{"compound": "Ni11Ge2Te4", "space_group": "P4mm", "method": "LDA", "density of states within about 0.4 eV of the Fermi level [states/eV per atom]": 0.724}
{"compound": "CuNi2O3", "space_group": "C2/m", "system": "-0.8% uniaxial strain along [001]", "method": "GGA-PBEsol", "density of states within about 0.4 eV of the Fermi level [states/eV per atom]": 0.467, "spin polarisation near the Fermi level [%]": -9.83, "largest spin moment on one atom [μB]": 1.212, "energy relative to the unstrained cell [meV/atom]": 0.305, "uniaxial stress, positive in tension [GPa]": -1.162}
{"compound": "MnCuZnAl", "space_group": "P4mm", "method": "GGA-PBE", "density of states within about 0.4 eV of the Fermi level [states/eV per atom]": 0.455, "spin polarisation near the Fermi level [%]": -20.65, "largest spin moment on one atom [μB]": 2.819}
{"compound": "Hf2Ta3V2C7", "space_group": "R3m", "method": "GGA-PBEsol", "density of states within about 0.4 eV of the Fermi level [states/eV per atom]": 0.345}
{"compound": "NbWMo2Se8", "space_group": "P-6m2", "system": "-0.75% [1-100] uniaxial strain", "method": "GFN1-xTB (tight binding)", "remark": "doubtful: it relaxed to a cell whose proportions differ from the given one's by over 8%", "density of states within about 0.4 eV of the Fermi level [states/eV per atom]": 0.341, "energy relative to the unstrained cell [meV/atom]": 0.388, "uniaxial stress, positive in tension [GPa]": -0.952}
{"compound": "V3AlC2", "space_group": "P63/mmc", "method": "rSCAN", "density of states within about 0.4 eV of the Fermi level [states/eV per atom]": 0.483}
{"compound": "BaMoP2O8", "space_group": "C2/m", "method": "LDA", "remark": "doubtful", "density of states within about 0.4 eV of the Fermi level [states/eV per atom]": 0.258, "spin polarisation near the Fermi level [%]": 88.75}
{"compound": "PdAu2In3", "space_group": "Cmmm", "system": "-2% biaxial strain in the (100) plane", "method": "GGA-PBEsol", "remark": "doubtful", "density of states within about 0.4 eV of the Fermi level [states/eV per atom]": 0.368, "energy relative to the unstrained cell [meV/atom]": 6.528}